Simulation summary

Ni6Al2BiSb (space group Pmm2), at the lattice parameters of Ni6In2BiSb by PBEsol => density of states within about 0.2 eV of the Fermi level 0.623 states/eV per atom
B2 LiAg by PET-OMat-S (machine-learned potential) (remark: without LO-TO splitting) => highest zone-center phonon frequency 307 cm⁻¹
Mg2Ni (space group Fm-3m) by TPSS (remark: doubtful: it includes the strain energy of another functional's geometry) => energy relative to the P6222 structure 264.3 meV/atom
β-trigermanium tetranitride (space group P63/m), -1.2% equibiaxial strain in (0001) by PBEsol (remark: doubtful) => energy relative to the unstrained cell 5.123 meV/atom
FeCo2Ni (space group P4/mmm) by PBE => volume 11.1 Å³ per atom
Al4Te2SeS (space group P3m1) by PET-OMat-S+D3(BJ) (machine-learned potential) => elastic constant C44 8.18 GPa, Poisson's ratio (Hill average) 0.249
In2AlN3 (space group I-4m2) by PBEsol => elastic constant C33 202.8 GPa, elastic constant C44 96.08 GPa, Poisson's ratio (Hill average) 0.308, Vickers hardness (empirical estimate) 10.31 GPa, longitudinal speed of sound in a polycrystal 6.371 km/s, transverse speed of sound in a polycrystal 3.355 km/s
cubic lanthanum dihydride, +0.75% uniaxial deformation along [001] by PBE (remark: without LO-TO splitting) => highest zone-center phonon frequency 936 cm⁻¹
HfSiC2 (space group P3m1), -1.5% equibiaxial strain in (11-20) by PET-MAD-S 1.6 (machine-learned potential) => energy relative to the unstrained cell 6.904 meV/atom, mean in-plane stress, positive in tension -5.675 GPa
In2GaAl3N6 (space group Cm), +1.2% uniaxial deformation along [100] by PBEsol => calculated band gap 1.45 eV
sulphotsumoite (Bi3Te2S), -0.8% equibiaxial strain in (0001) by PBE+D3(BJ) => energy relative to the unstrained cell 0.893 meV/atom, mean in-plane stress, positive in tension -0.571 GPa
Na2TaNbO6 (space group R3), +1% [0001] uniaxial strain, lateral dimensions fixed by PBE => energy relative to the unstrained cell 0.600 meV/atom, uniaxial stress, positive in tension 1.925 GPa
Zr2CN (space group Fmmm) by SCAN => density of states within about 0.4 eV of the Fermi level 0.219 states/eV per atom
SnSiO4 (space group Cmmm), at 2 GPa by PBE (remark: without LO-TO splitting) => highest zone-center phonon frequency 813 cm⁻¹
IrMoO5 (space group Amm2), +1.6% biaxial strain in the (001) plane by SevenNet-0 (machine-learned potential) => energy relative to the unstrained cell 8.790 meV/atom, mean in-plane stress, positive in tension 6.177 GPa
Sr2HfTiO6 (space group I4/m), -1.5% equibiaxial strain in (001) by PBEsol (remark: doubtful) => mean electron effective mass 0.80 electron masses